{"formula": "antifluorite sodium telluride", "case": "-0.8% uniaxial strain along [110]", "xc": "DFT-PBEsol", "longitudinal acoustic velocity (polycrystalline average) [km s⁻¹]": 3.450, "transverse wave speed cT in a polycrystalline solid [km s⁻¹]": 1.962, "Debye temperature from elastic constants [K]": 205.6}